Q: What does DFT-r2SCAN give for a neutral Sb vacancy in Ba2LaSbO6 (C2/m) (Sb-rich)?
A: The E_form is 11.56 eV.

Q: What does r²SCAN+rVV10 give for a neutral Se vacancy in Zn2TeSe (I-42d) (Se-rich)?
A: The E_form is 3.91 eV.

Q: What does DFT-r2SCAN give for neutral V_Li in cubic perovskite lithium barium fluoride (Li-rich chemical potentials)?
A: The E_form is 7.37 eV.

Task: estimate the DFT-r2SCAN result for neutral V_P in alpha-gallium phosphate (P3121, #152) (P-rich chemical potentials).
Answer: E_form 12.87 eV